Calculated properties

Calculations on FeAl3Si2 (#108) with r2SCAN yield a Fe 3d contribution to N(E_F) in states per eV per Fe atom of 0.34, an Al 3p contribution to N(E_F) in states per eV per Al atom of 0.12 and a Si 3p contribution to N(E_F) in states per eV per Si atom of 0.058.
With r2SCAN, we obtain for BaPd4Ga4 (#87) a Ba 5d contribution to N(E_F) in states per eV per Ba atom of 0.38, a Pd 4d contribution to N(E_F) in states per eV per Pd atom of 0.18, a Ga 4s contribution to N(E_F) in states per eV per Ga atom of 0.056 and a Ga 4p contribution to N(E_F) in states per eV per Ga atom of 0.29.